When substitutional Ge on the P site (Ge_P) (next to 2 Nb and 4 Ta) in triclinic TaNbAsP (#1) (1 in 12) is calculated with HSE, the substitutional energy is 1.81 eV.
When Cd substituting for Al (next to 6 Al, 2 Fe and 4 La) in LaFeAl4 (Pmma) (1 in 16) is calculated with optPBE-vdW (remark: doubtful: it includes the strain energy of another functional's geometry), the substitutional energy is 0.78 eV.
When substitutional Br on the S site (Br_S) (5-fold site) in orthorhombic BaLaAgS3 (#63) (1 in 18) is calculated with GGA-PBEsol, the substitutional energy is 0.53 eV.
When Ni substituting for In in wurtzite InP (P63mc) (1 in 18) is calculated with WC (remark: doubtful: it includes the strain energy of another functional's geometry), the substitutional energy is 1.52 eV.